First-principles data

HSE06 run on Y2AgC (space group R-3m) finished: theoretical Eg = 0.00 eV
r2SCAN run on MgCdSe2 (space group Pmc21) (remark: without LO-TO splitting) finished: top zone-centre optical mode = 288 cm^-1
optB88-vdW run on IrAu2 (space group I4/mmm) finished: DOS near EF (about ±0.2 eV) = 1.076 states/eV per atom, average Fermi velocity = 3.423 10⁵ m/s, spin polarization ratio near the Fermi energy = -7.17 %, maximum spin magnetic moment on a single atom = 0.312 μB
r2SCAN run on SiGe (space group P21), -1% uniaxial strain along [100] finished: ε(0) = 21.6